formula; method; result; experiment
CdI2-type CoI2; LDA; cell volume per atom 24.7 Å^3/atom; -
filled skutterudite CeOs4P12; rev-vdW-DF2; B0 178 GPa; bulk modulus 150 GPa (filled skutterudite, LaFe4P12 type, x-ray diffraction)